* Si$_{52}$N$_{56}$H$_{16}$ supercell representing Si-rich amorphous SiN:H with 13 at% H, reaction Si-Si + H2 → Si-H + H-Si of one molecule with one Si-Si bond, at one 2.37 Å bond picked as typical, with the attacked Si bonded to 2 N and 2 Si, and the leaving Si to 1 H, 2 N and 1 Si at angles of 100°, 114° and 119° to the bond: r2SCAN+rVV10 (remark: barely checked against measurements; the glass is a bond-switching model; other bonds change too; probably about 0.2 eV too low, to judge by coupled cluster on molecules; the highest of 2 saddles; a higher saddle may lie on the way) TS energy (relative to the isolated molecule and bare glass) 2.74 eV, energy barrier relative to the most stable pre-reaction complex at the bond 2.85 eV
* non-crystalline WO$_{3}$, reaction W-O + HBr → W-Br + H-O of one molecule with one W-O bond, at one 1.69 Å bond picked as typical, with the attacked W bonded to 5 O, and the leaving O to 1 W: r2SCAN+rVV10 (remark: barely checked against measurements; a learned potential made the glass; its cells are open ones, with large voids; probably about 0.2 eV too low, to judge by coupled cluster on molecules; the search is unsure in glasses with a metal; the attacked bond doesn't fully break) TS energy (relative to the isolated molecule and bare glass) 0.56 eV, energy barrier relative to the most stable pre-reaction complex at the bond 1.03 eV
* hydroxylated monoclinic-phase HfO$_{2}$(-111) at 2.3 terminal OH, 2.3 bridging OH and 2.3 H$_{2}$O per nm², reaction O-H* + Hf(NEtMe)4 → O-Hf(NEtMe)3* + HNEtMe (first ligand exchange), 1.31 nm² cell: RPBE//r2SCAN+rVV10 (remark: r2SCAN+rVV10 missed its lab check on barriers) saddle-point energy relative to the reactant asymptote 1.27 eV, reverse activation energy relative to the adsorbed products 0.22 eV
* SiO$_{2}$ (amorphous, densified), reaction Si-O + H2 → Si-H + H-O of one molecule with one Si-O bond, at one 1.65 Å bond picked for a low transition state, with the attacked Si bonded to 4 O, and the leaving O to 2 Si at an angle of 124° to the bond: PBE0-D3(BJ) on r2SCAN+rVV10 geometries (remark: barely checked against measurements; the glass is a bond-switching model; probably about 0.2 eV too low, to judge by coupled cluster on molecules) TS energy (relative to the isolated molecule and bare glass) 1.76 eV, energy barrier relative to the most stable pre-reaction complex at the bond 1.42 eV
* non-crystalline ZnSnO$_{3}$, reaction Zn-O + NH3 → Zn-NH2 + H-O of one molecule with one Zn-O bond, at one 1.92 Å bond picked for a low transition state, with the attacked Zn bonded to 4 O, and the leaving O to 2 Zn and 1 Sn at angles of 123° and 125° to the bond: r2SCAN on r2SCAN+rVV10 geometries (remark: barely checked against measurements; a learned potential made the glass; other bonds change too; probably about 0.2 eV too low, to judge by coupled cluster on molecules; the search is unsure in glasses with a metal; the attacked bond doesn't fully break) TS energy (relative to the isolated molecule and bare glass) 1.22 eV
* bare Cu2O(111), reaction InMe3 → InMe2* + Me* (dissociative adsorption), 1.24 nm² cell: RPBE//r2SCAN+rVV10 (remark: r2SCAN+rVV10 missed its lab check on barriers; a lower path may exist; the reference surface relaxed to a lower form; the surface rearranged as it relaxed) saddle-point energy relative to the reactant asymptote -0.29 eV, E$_{a}$ (reverse) 0.32 eV
* non-crystalline Al$_{2}$SiO$_{5}$, reaction Al-O + H2 → Al-H + H-O of one molecule with one Al-O bond, at one 1.92 Å bond picked for a low transition state, with the attacked Al bonded to 5 O, and the leaving O to 3 Al at angles of 124° and 127° to the bond: PBE0-D3(BJ) on r2SCAN+rVV10 geometries (remark: barely checked against measurements; a learned potential made the glass; probably about 0.2 eV too low, to judge by coupled cluster on molecules; the search is unsure in glasses with a metal) TS energy (relative to the isolated molecule and bare glass) 0.58 eV, energy barrier relative to the most stable pre-reaction complex at the bond 0.80 eV
* H-covered AlN(0001)-(2×2) surface with N adatoms, reaction CH3(g) + H* → CH4(g) (abstraction by a radical) at a surface N adatom, 1.00 nm² cell: RPBE//r2SCAN+rVV10 (remark: r2SCAN+rVV10 missed its lab check on barriers; a higher saddle may lie on the way; the barrier may be largely the molecule's release from another site) ΔE$_{TS}$ with reactants at infinite separation as reference 0.52 eV, reverse activation energy from the adsorbed products 0.24 eV